Formula	Space group	Theory	Remark	Result
Ru4Pt3	I4/mmm	DFT-r2SCAN	-	bulk modulus B 302 GPa
Hf2Te3	R-3	r2SCAN+rVV10	-	N(E_F) 0.37 per eV per atom
Ba3Si4P6	P21/m	DFT-r2SCAN	-	bulk modulus B 55 GPa
Na3ScBr6	P-31c	r2SCAN+rVV10	-	electron eff. mass (ab plane) 28 m_0; effective mass of electrons along the crystallographic c axis 13 m_0
Sc4BBr3Cl2	C2/m	DFT-r2SCAN	-	N(E_F) 0.42 per eV per atom
NdAgPb	P63mc	DFT-HSE06	4f levels left out	computed E_gap 0.00 eV
TmAlGe	Cmcm	DFT-r2SCAN	-	N(E_F) 0.25 per eV per atom
Fe3Ru	P4/mmm	DFT-r2SCAN	-	cell volume per atom 12.4 Å3/atom
C18H13AuFP	P-1	r2SCAN+rVV10 shifted to the HSE06 gap	-	absorption threshold for vertical transitions at α = 1 μm⁻¹ 3.87 eV; computed excess of the optical onset over the energy gap 0.06 eV; absorption threshold for vertical transitions at α = 10 μm⁻¹ 3.92 eV; optical absorption coefficient for vertical transitions at a wavelength of 589 nm 0.00 per μm; theoretical maximum power conversion efficiency of a 0.5 μm thick solar cell from direct absorption 0.1 %
ZnSc2Te4	Fd-3m	r2SCAN+rVV10	-	interband part of Im ε(ω) at a photon energy of 3 eV 6.4; interband part of Im ε(ω) at a photon energy of 5 eV 8.2
GaNbF6	R-3	GW (G0W0 from r2SCAN)	-	computed E_gap 6.56 eV
WCoNiRu	Pmmm	DFT-r2SCAN	-	net magnetization 0.00 Bohr magnetons per atom
Sr4HfN4	P-1	r2SCAN + SOC	-	r2SCAN+SOC band gap 1.25 eV
Sc3AuSi3	C2/m	DFT-r2SCAN	-	N_3d(E_F) of Sc in states/(eV·Sc atom) 0.75; N_5d(E_F) of Au in states/(eV·Au atom) 0.089; N_3p(E_F) of Si in states/(eV·Si atom) 0.15
CuPO3F·2H2O	P21/c	r2SCAN+rVV10	-	Pugh's ratio B/G 2.08; longitudinal wave velocity 4.51 km s⁻¹; v_t 2.44 km s⁻¹; average acoustic velocity 2.73 km s⁻¹; Θ_D 377 K; minimal lattice thermal conductivity (k_min) 1.1 W/(m·K)
BaCa2LaAu	P4/mmm	DFT-r2SCAN	-	unscreened free-carrier plasma energy ħω_p 2.50 eV; minimum Drude plasma frequency over polarization directions 2.33 eV; lowest-energy plasmon 3.93 eV; width of the transparent region above the plasmon frequency 0.00 eV; plasmonic FOM (−Re ε/Im ε) at 633 nm 0.58; solar absorptance α_s (opaque) 40 %